First-principles data

PBEsol ΔSCF on r2SCAN geometries gives Ga at the Al position adjacent to Zr at the Al position in sapphire (aluminum oxide) (charge +1, atom: Zr with 6 O at 1.99 to 2.14 Å, part of the defect) (remark: such values missed their lab check, which had only other elements) a Zr 3d core-level shift with respect to Zr_Al in the +1 charge state of -0.04 eV. ωB97M-V//ωB97X-D3(BJ) gives the protolytic elimination of HCl from W(OH)3Cl2 + H2O to form W(OH)4Cl in the gas phase (remark: this method missed its lab check on transition metals' reaction enthalpies; strong spin-orbit coupling is left out) a molar reaction enthalpy ΔrH at T = 298 K of 9.9 kJ/mol, a Gibbs free energy of reaction at 100 °C and 1 bar of 13.2 kJ/mol, a Gibbs free energy of reaction at 200 °C and 1 bar of 13.7 kJ/mol, a Gibbs free energy of reaction at 300 °C and 1 bar of 14.2 kJ/mol and a Gibbs free energy of reaction at 400 °C and 1 bar of 14.5 kJ/mol. HISS predicts that a Sn vacancy defect in rutile tin dioxide (space group P4_2/mnm) (total magnetization (μB): 1 for q = -3, 0 for q = -4) (remark: an unsure charge correction) has a configuration-coordinate difference ΔQ between the q = -3 and q = -4 equilibrium geometries of 3.03 amu^½ Å and a largest shift in atomic position between the relaxed -3 and -4 charge states of 0.19 Å. ωB97M-V/SMD//B3LYP-D4 gives aqueous Ge-O scission with H3PO4 as the etching species (Ge(OH)3-OSiH3 cluster for SiGe oxide) (no additional explicit H2O molecules, 1 mol/L etchant, associative route) (remark: this method missed its lab check) a free energy of the pre-reaction complex with respect to the isolated reactants at 25 °C of 14.4 kJ/mol, a G_rel of the Ge–O bond-forming, H-transfer transition state TS1 (25 °C, zero at separated reactants) of 44.2 kJ/mol, a ΔG(INT) vs. separated reactants (adduct, 25 °C) of 29.5 kJ/mol, a Gibbs energy at 25 °C of the second transition state, where the germanium–oxygen bond breaks, referenced to infinitely separated reactants of 36.1 kJ/mol and a free energy of the product complex with respect to the isolated reactants at 25 °C of 19.2 kJ/mol. DFT (r2SCAN) predicts that a Zn atom (with a share of the trapped electrons; neighbours O at 1.85 and 2.10 Å; nearest metal Zn at 2.42 Å; 3.02 Å from the defect) at interstitial H (charge -1; as a hydroxyl; nearest metals Zn at 2.4 Å, Zn at 2.4 Å, In at 2.6 Å, Zn at 2.7 Å and In at 2.9 Å) in amorphous In-Zn-O with In:Zn = 1:5 (remark: a learned potential made the glass; it may ionize in a larger cell; metals trap two of the electrons, and in HSE06 such forms are almost never as stable as charge +1) has an excess s-electron population in the atomic sphere over that of the same atom in the absence of the defect of 0.15. collision-limit rate theory on r2SCAN-D4//ωB97X-D3(BJ) gives the gas-phase silylation YCl3 + SiH2Cl2 → Y(SiHCl2)Cl2 + HCl (remark: not checked against measurements; no saddle was found, and the real rate may be far lower; a species has a lower isomer; an atom bridges the metal and another atom in the product) an upper-bound log₁₀[k∞(100 °C)/(cm³ molec⁻¹ s⁻¹)] of -31.9, an upper-bound log₁₀[k∞(200 °C)/(cm³ molec⁻¹ s⁻¹)] of -27.2, an upper-bound log₁₀[k∞(300 °C)/(cm³ molec⁻¹ s⁻¹)] of -24.1 and an upper-bound log₁₀[k∞(400 °C)/(cm³ molec⁻¹ s⁻¹)] of -21.9. r2SCAN with semicore states predicts that a Zn atom (bonded to 4 O at 1.91 to 2.10 Å) in amorphous In-Zn-O with In:Zn = 1:1 (defect-free quenched configuration #7) (remark: such values missed their lab check; a learned potential made the glass) has an electric quadrupole interaction constant C_Q(⁶⁷Zn) of 25.9 MHz. rev-vdW-DF2 predicts that the band of the bend of OH bonded to Hf and Si (one mode per cell) at the reacting site after the step O-H* + HfCp(NMe2)3 → O-Hf(NMe2)3* + CpH on α-cristobalite SiO2(101) with 4.9 single silanols per nm² (1.6 nm² cell) (remark: such values missed their lab check in r2SCAN+rVV10; the product may have lower forms) has a harmonic vibrational frequency of 928 cm⁻¹.